* EtCpH adsorbed on Rh(100), EtCpH: 1-ethylcyclopentadiene: optB88-vdW//rev-vdW-DF2 (remark: the same calculation in rev-vdW-DF2 missed its lab check) adsorption energy ΔE_ads (exothermic negative) -2.60 eV, E_form using CH4 gas and H2 gas as references 4.48 eV
* NH3 on ruthenium(10-15) with a Me-amd precoverage of 2.4 per nm², 1.69 nm² cell, Me-amd: N,N'-dimethylacetamidinate: optB88-vdW//rev-vdW-DF2 (remark: the same calculation in rev-vdW-DF2 missed its lab check on clean surfaces) adsorption energy ΔE_ads (exothermic negative) -0.95 eV